DFT results

| Crystal | Theory | Result |
|---|---|---|
| atomic oxygen on the Ni monolayer supported on Cu(111) at a strain of -4% | PET-MAD (a learned potential) | O adsorption energy at 1/4 ML -3.64 eV; O adsorption energy from 1/4 to 1/2 ML -2.46 eV; O adsorption energy from 1/2 to 1 ML -0.659 eV; upright O vibration at 1/4 ML 560 cm⁻¹ |
| O adsorbed on the Ir/Os/Ir(111) sandwich structure | PET-MAD (a learned potential) | O adsorption energy at 1/4 ML -2.56 eV; O adsorption energy from 1/4 to 1/2 ML -2.06 eV; O adsorption energy from 1/2 to 1 ML -0.505 eV; upright O vibration at 1/4 ML 484 cm⁻¹ |
| oxygen on -2%-strained Co_ML/Ru/Os(0001) | r2SCAN (our DFT code, four layers) | O adsorption energy at 1/4 ML -3.19 eV; O adsorption energy from 1/4 to 1/2 ML -2.71 eV; change in work function at 1/4 ML 0.51 eV; upright O vibration at 1/4 ML 426 cm⁻¹ |
| oxygen on the (0001) face of scandium | the mean of r2SCAN and BEEF-vdW | O adsorption energy at 1/4 ML -6.50 eV; O adsorption energy from 1/4 to 1/2 ML -6.46 eV; O adsorption energy from 1/2 to 1 ML -6.43 eV; change in work function at 1/4 ML 0.05 eV; upright O vibration at 1/4 ML 283 cm⁻¹; energy of swapping the top two layers under oxygen 0.00 eV/atom |
| oxygen on the (0001) face of cobalt | the mean of r2SCAN and BEEF-vdW | O adsorption energy at 1/4 ML -2.59 eV; O adsorption energy from 1/4 to 1/2 ML -1.70 eV; O adsorption energy from 1/2 to 1 ML -0.842 eV; change in work function at 1/4 ML 0.69 eV; upright O vibration at 1/4 ML 503 cm⁻¹; energy of swapping the top two layers under oxygen 0.00 eV/atom |
| O/Fe(1 ML)/Pt(111) | BEEF-vdW (VASP) | O adsorption energy at 1/4 ML -3.54 eV; O adsorption energy from 1/4 to 1/2 ML -2.65 eV; O adsorption energy from 1/2 to 1 ML -1.52 eV; change in work function at 1/4 ML 0.50 eV; upright O vibration at 1/4 ML 410 cm⁻¹ |
| +4%-strained beryllium (0001) surface with adsorbed O atoms | PET-MAD (a learned potential) | O adsorption energy at 1/4 ML -4.80 eV; O adsorption energy from 1/4 to 1/2 ML -5.23 eV; O adsorption energy from 1/2 to 1 ML -5.00 eV; upright O vibration at 1/4 ML 393 cm⁻¹ |
| oxygen on Fe(110) at -4.5% strain | r2SCAN (our DFT code, free layers: 2, k points: 12, layers: 4) | O adsorption energy at 1/4 ML -3.56 eV; O adsorption energy from 1/4 to 1/2 ML -1.97 eV; O adsorption energy from 1/2 to 1 ML -1.20 eV; change in work function at 1/4 ML 0.07 eV |